Crystal & Space group & Theory & Remark & E$_{mix}$ (ref. LiLuTe$_2$ and AgLuTe$_2$, both P$\bar{3}$m1) [meV per atom] \\
\hline
LiAg$_3$Lu$_4$Te$_8$ & P$\bar{3}$m1 & PBEsol0 & doubtful: it includes the strain energy of another functional's geometry & -2.647 \\
LiAgLu$_2$Te$_4$ & P2/m & SCAN+rVV10 & - & 2.481 \\